Calculated properties

- Au2SiS3 (Cmc21, No. 36): DFT-r2SCAN electron band mass 0.51 m_e
- Mg2Pb4S5Se (Pmm2, No. 25): DFT-r2SCAN electron band mass 0.27 m_e
- Al2SnSe (I-42d): DFT-r2SCAN (remark: doubtful) electron band mass 0.11 m_e
- MgLu2SnO6 (R-3, No. 148): DFT-PBEsol electron band mass 0.36 m_e
- YBiO2S (P3m1, No. 156): DFT-r2SCAN electron band mass 0.58 m_e
- CsRbThSnS4 (P2/m, No. 10): mBEEF electron band mass 0.90 m_e
- Fr2ZnF4 (I4/mmm, No. 139): DFT-PBEsol electron band mass 0.36 m_e
- CaPbHf2O6 (Imm2, No. 44): MS2 (remark: doubtful) electron band mass 0.50 m_e